delta′-NbN(10-10) (space group P63/mmc, hexagonal), 10.3 Å thick layer by LDA -> density of electronic states g(E) within roughly 0.2 eV on either side of the Fermi level 0.537 states/eV per atom